Calculations on a Zn atom (bonded to 4 O; 3.79 Å from the defect) at interstitial H (charge +1; as a hydroxyl; nearest metals Zn at 2.3 Å, Zn at 2.4 Å, Zn at 2.5 Å, In at 2.6 Å and Zn at 2.7 Å) in a-InZnO (In:Zn = 1:2) with LAK on r2SCAN geometries (remark: such values missed their lab check; a learned potential made the glass; includes a lasting rearrangement of the glass) yield an electric quadrupole interaction constant C_Q(⁶⁷Zn) of 12.7 MHz.